First-principles data

DFT (r2SCAN) gives rutile PbO<sub>2</sub> a calculated band gap of 0.0 eV. As measured, PbO2 (P42/mnm) has an optical gap of 1.7 eV (β).